1. MoReS₃Se (P2/m, no. 10), 2D sheet, 4 layers: DFT-LDA electronic density of states near the Fermi level (within about 0.2 eV) 0.503 states/eV per atom
2. CaMg4Au2 (P42/mnm), (001) surface, 6.7 Å film: r²SCAN+SOC (remark: doubtful) electronic density of states near the Fermi level (within about 0.2 eV) 0.499 states/eV per atom
3. MgNiP(100) (P4/nmm, no. 129), 9.4 Å film: HSE06 hybrid DFT electronic density of states near the Fermi level (within about 0.2 eV) 0.380 states/eV per atom
4. PtAg (R3̄m, no. 166): DFT (PBEsol) electronic density of states near the Fermi level (within about 0.2 eV) 0.692 states/eV per atom, Fermi velocity averaged over the Fermi surface 5.168 10⁵ m/s
5. Sc4Pt2CuZn (R-3m): HISS electronic density of states near the Fermi level (within about 0.2 eV) 0.419 states/eV per atom
6. YSc₂S₃(112̄0) (P3̄m1, no. 164), 3.7 Å film: SOGGA electronic density of states near the Fermi level (within about 0.2 eV) 1.069 states/eV per atom
7. In₃NSb₂(100) (I4̄m2, no. 119), 4.2 Å film: r2SCAN meta-GGA electronic density of states near the Fermi level (within about 0.2 eV) 0.189 states/eV per atom
8. 1T-PdSe₂(112̄0) (P3̄m1, no. 164), 5.6 Å film: r2SCAN meta-GGA electronic density of states near the Fermi level (within about 0.2 eV) 0.414 states/eV per atom
9. TiTa (Cmmm), (100) surface, 4.6 Å film: HSE12 (remark: doubtful) electronic density of states near the Fermi level (within about 0.2 eV) 0.994 states/eV per atom
10. Ta₆Nb, (100)-cut slab, about 10 Å thick ({210} on the underlying cubic axes), with Zr for the outermost Ta: HSE06 hybrid DFT electronic density of states near the Fermi level (within about 0.2 eV) 1.047 states/eV per atom
11. YNbSn(100) (P4/nmm, no. 129), 10.4 Å film: DFT (PBEsol) (remark: doubtful) electronic density of states near the Fermi level (within about 0.2 eV) 1.031 states/eV per atom
12. La3Rh2In3 (P-62m), (10-10) surface, 13.2 Å film: DFT (PBEsol) electronic density of states near the Fermi level (within about 0.2 eV) 0.678 states/eV per atom
13. SrVCoP2 (I-4m2), (100) surface, 3.8 Å film: PBEsol+SOC electronic density of states near the Fermi level (within about 0.2 eV) 1.047 states/eV per atom, maximum local spin moment 1.313 μ_B, magnitude of the largest atomic orbital magnetic moment 0.053 μ_B
14. Ta₄Mn(110) (I4/m, no. 87), 15.3 Å film: r2SCAN meta-GGA electronic density of states near the Fermi level (within about 0.2 eV) 0.791 states/eV per atom
15. LaGa2Al4 (Cmmm), (100) surface, 10.6 Å film: HSE06 hybrid DFT electronic density of states near the Fermi level (within about 0.2 eV) 0.352 states/eV per atom
16. Sc₄ZrRu₅(101) (P4/mmm, no. 123), 12.5 Å film: MS1 electronic density of states near the Fermi level (within about 0.2 eV) 0.745 states/eV per atom
17. Ti2VSi2 (P4/mbm), (100) surface, 12.9 Å film: DFT (PBEsol) electronic density of states near the Fermi level (within about 0.2 eV) 0.692 states/eV per atom, spin polarization around the Fermi energy -7.78 %, maximum local spin moment 1.006 μ_B
18. RhZn, (110)-cut slab, about 10 Å thick, with Au for the outermost Rh: OFR2 (remark: doubtful) electronic density of states near the Fermi level (within about 0.2 eV) 0.427 states/eV per atom
19. Ta5Nb2Ni6, (10-11) film, about 8 Å thick (on the ordered crystal's own axes): HSE06 hybrid DFT electronic density of states near the Fermi level (within about 0.2 eV) 0.643 states/eV per atom
20. AgZnGa(112̄0) (P3m1, no. 156), 8.8 Å film: r²SCAN+D3(BJ)-ATM electronic density of states near the Fermi level (within about 0.2 eV) 0.291 states/eV per atom
21. Mn₃Rh₂Pt(101̄0) (P3̄m1, no. 164), 11.1 Å film: HSE06 hybrid DFT electronic density of states near the Fermi level (within about 0.2 eV) 0.240 states/eV per atom, spin polarization around the Fermi energy -15.55 %, maximum local spin moment 4.466 μ_B
22. Ta₄N₅(100) (I4/m, no. 87), 6.8 Å film: HSE06 hybrid DFT electronic density of states near the Fermi level (within about 0.2 eV) 0.195 states/eV per atom
23. VRuAg₂(101) (P4/nmm, no. 129), 8.6 Å film: HSE06 hybrid DFT electronic density of states near the Fermi level (within about 0.2 eV) 0.344 states/eV per atom
24. MnCo₂Al₃(110) (P4/mmm, no. 123), 8.0 Å film: DFT (PBEsol) electronic density of states near the Fermi level (within about 0.2 eV) 0.660 states/eV per atom, spin polarization around the Fermi energy -12.70 %, maximum local spin moment 2.816 μ_B